Calculated properties

Compound  Space group  System  Theory  Result
Pt3Cu2In  C2/m  Ni substituting for Pt (next to 6 Cu, 2 In and 4 Pt), 1 in 18  HSE06  DOS near EF (about ±0.4 eV) 0.272 states/eV per atom
NbTi2SiC4  #156  N on the C site (N_C) (next to 3 Si and 1 Ti), 1 in every 16 substituted  r²SCAN  DOS near EF (about ±0.4 eV) 0.362 states/eV per atom
Pt3Ni2CuAl6  P2/m  Au substituting for Ni, 1 in 4  r²SCAN  DOS near EF (about ±0.4 eV) 0.287 states/eV per atom
SnSi3  P3m1  Ge substituting for Sn (site 2 of 2), 1 in 8  AM05  DOS near EF (about ±0.4 eV) 0.087 states/eV per atom
Fe6BSi2  #157  neutral Fe-on-Si antisite defect (Fe_Si), 27-site supercell  r²SCAN+rVV10  DOS near EF (about ±0.4 eV) 0.481 states/eV per atom; spin polarization around the Fermi energy -48.23 %; cell spin magnetic moment 44.03 μB; maximum local spin moment 2.909 μB
Cu-Zn-In compound Cu6Zn6In  #12  neutral Cu-site vacancy (V_Cu) (site 2 of 2), 26-site supercell  r²SCAN+SOC  DOS near EF (about ±0.4 eV) 0.247 states/eV per atom
Mg-Pd-Au compound Mg2Pd5Au5  #12  -  MS-PBEl  DOS near EF (about ±0.4 eV) 0.419 states/eV per atom
Pt3Al  I4/mcm  Si substituting for Al, 1 in 8  r²SCAN  DOS near EF (about ±0.4 eV) 0.466 states/eV per atom
ScFe2CP  #63  neutral Fe-site vacancy (V_Fe), 30-site supercell  PBEsol  DOS near EF (about ±0.4 eV) 0.585 states/eV per atom
titanium molybdenum carbide Ti4MoC5  #166  Si on the C site (Si_C) (site 1 of 3), 1 in every 20 substituted  BEEF-vdW  DOS near EF (about ±0.4 eV) 0.304 states/eV per atom
titanium niobium germanide TiNb2Ge6  #21  -  r²SCAN  DOS near EF (about ±0.4 eV) 0.306 states/eV per atom; Voigt–Reuss–Hill shear modulus 114.8 GPa; Hill Young's modulus EH 272.8 GPa; Hill-averaged Poisson ratio 0.188; longitudinal sound velocity vl (polycrystalline) 6.226 km/s; polycrystalline shear wave velocity 3.858 km/s
Sr-Ca-Mg compound SrCa2Mg9  #166  neutral Mg-site vacancy (V_Mg) (site 3 of 3), 48-site supercell  r²SCAN  DOS near EF (about ±0.4 eV) 0.578 states/eV per atom
AgCu8Se6  R-3  I substituting for Se, 1 in 12  r²SCAN  DOS near EF (about ±0.4 eV) 0.506 states/eV per atom
La-Au-Cu compound La2AuCu2  #127  neutral Cu-site vacancy (V_Cu), 30-site supercell  r²SCAN+SOC  DOS near EF (about ±0.4 eV) 0.760 states/eV per atom
Sc-Ag-Ga compound ScAgGa  #194  Hf on the Sc site (Hf_Sc), 1 in every 12 substituted  PBEsol  DOS near EF (about ±0.4 eV) 0.631 states/eV per atom
Nb-Rh compound Nb3Rh  #223  -  OFR2  DOS near EF (about ±0.4 eV) 0.886 states/eV per atom
TiAl3-type Pd3In  I4/mmm  Sb substituting for Pd (site 2 of 2), 6.67% Sb  r²SCAN  DOS near EF (about ±0.4 eV) 0.376 states/eV per atom
scandium indium sulfide ScIn2S4  #74  neutral Sc-on-In antisite defect (Sc_In) (4-fold site), 28-site supercell  LDA  DOS near EF (about ±0.4 eV) 0.390 states/eV per atom
manganese iron boride MnFe3B4  #25  -  r²SCAN+rVV10  DOS near EF (about ±0.4 eV) 0.420 states/eV per atom; spin polarization around the Fermi energy -32.52 %; maximum local spin moment 2.496 μB
211 MAX phase Nb2AlC  -  Pt on the Al site (Pt_Al), 1 in every 8 substituted  PBEsol  DOS near EF (about ±0.4 eV) 0.412 states/eV per atom
Cu17In2  R-3m  Ni substituting for Cu (14-fold site), 1 in 34  r²SCAN+rVV10  DOS near EF (about ±0.4 eV) 0.347 states/eV per atom
Pd-Au-Cu compound Pd5Au2Cu  #139  -  HISS  DOS near EF (about ±0.4 eV) 0.487 states/eV per atom
Ba-Zn-Cd-Ga compound BaZnCdGa2  #5  -  HSEsol  DOS near EF (about ±0.4 eV) 0.380 states/eV per atom
Sc6IrTeSe  #190  -  BEEF-vdW  DOS near EF (about ±0.4 eV) 1.063 states/eV per atom; mixing enthalpy with respect to P-62m Sc6IrTe2 and P-62m Sc6IrSe2 8.876 meV per atom
La2Ni4AuSb3  P-4m2  -  PBEsol  DOS near EF (about ±0.4 eV) 0.589 states/eV per atom
SnGe2  I-4m2  Sb substituting for Ge (next to 4 Sn), 1 in 20  r²SCAN+SOC  DOS near EF (about ±0.4 eV) 0.157 states/eV per atom
D022 NbPd3  #139  Na on the Pd site (Na_Pd) (site 1 of 2), 1 in every 27 substituted  r²SCAN-L  DOS near EF (about ±0.4 eV) 0.538 states/eV per atom
sodium iron bromide Na2FeBr4  #65  Te on the Br site (Te_Br) (4-fold site), 1 in every 16 substituted  PBEsol  DOS near EF (about ±0.4 eV) 0.345 states/eV per atom; spin polarization around the Fermi energy -74.51 %; cell spin magnetic moment 17 μB; maximum local spin moment 3.644 μB
Ca-Pt-Zn-Ga compound Ca2PtZn3Ga4  #115  neutral Pt-on-Ga antisite defect (Pt_Ga) (site 2 of 3), 30-site supercell  BLYP  DOS near EF (about ±0.4 eV) 0.428 states/eV per atom
Sc5Pt4Ga  P4/mmm  -  PBEsol  DOS near EF (about ±0.4 eV) 0.622 states/eV per atom
Ti-Ru-Al compound TiRu6Al5  #139  neutral Al-site vacancy (V_Al) (site 1 of 3), 24-site supercell  PBEsol  DOS near EF (about ±0.4 eV) 0.860 states/eV per atom
TiMo3Se3Te5  #1  Sb on the Se site (Sb_Se) (next to 1 Mo and 2 Ti), 1 in every 6 substituted  r²SCAN  DOS near EF (about ±0.4 eV) 0.463 states/eV per atom